DFT results

Calculations on Ga₃La₂Eu (P4/mmm, tetragonal) with r2SCAN yield an average DOS within approximately ±0.2 eV of the Fermi level of 0.890 states/eV per atom, an electron spin polarization in an energy window around EF of 26.99 %, a modulus of rigidity (Hill average) of 27.57 GPa, a Young's modulus E in the Hill approximation of 69.75 GPa, an elastic stiffness coefficient c11 of 70.74 GPa and an elastic stiffness coefficient c12 of 37.67 GPa.
Calculations on AgSc₂Cd (P4/mmm, tetragonal) (in the CdY₂Ag lattice) with WC yield an average DOS within approximately ±0.2 eV of the Fermi level of 1.096 states/eV per atom and a mean Fermi velocity ⟨vF⟩ of 2.749 10⁵ m/s.
With r2SCAN, we obtain for Pt8SnGe (C2/m) an average DOS within approximately ±0.2 eV of the Fermi level of 0.469 states/eV per atom.
Calculations on ZrRhCoAl (F-43m) with HISS (remark: not the ground state) yield an average DOS within approximately ±0.2 eV of the Fermi level of 0.246 states/eV per atom, an electron spin polarization in an energy window around EF of 100 % and a maximum site-projected spin moment of 1.656 Bohr magnetons.
With vdW-DF-cx, we obtain for AuSnSb (P3m1) an average DOS within approximately ±0.2 eV of the Fermi level of 0.458 states/eV per atom, a mean Fermi velocity ⟨vF⟩ of 10.99 10⁵ m/s, a modulus of rigidity (Hill average) of 16.06 GPa, a Young's modulus E in the Hill approximation of 44.73 GPa, an elastic stiffness coefficient c11 of 88.72 GPa and an elastic stiffness coefficient c12 of 48.80 GPa.
With HISS, we obtain for Al₃Ti₂ (C2/m, monoclinic) an average DOS within approximately ±0.2 eV of the Fermi level of 0.523 states/eV per atom.
With HSE06, we obtain for Au₆Nb₂Ta (R3̄m, rhombohedral) (at p = 8 GPa) an average DOS within approximately ±0.2 eV of the Fermi level of 0.210 states/eV per atom.
Calculations on CrTaSiC₃ (P3m1, trigonal) (in the TaMoSiC₃ lattice) with HSE06 yield an average DOS within approximately ±0.2 eV of the Fermi level of 0.250 states/eV per atom, an electron spin polarization in an energy window around EF of -49.55 % and a maximum site-projected spin moment of 2.397 Bohr magnetons.